Calculated properties

| compound | space group | theory | calculated minimum direct energy gap [eV] |
|---|---|---|---|
| ordered K0.5Li0.5BeSb | P-3m1 | MN12-SX | 1.545 |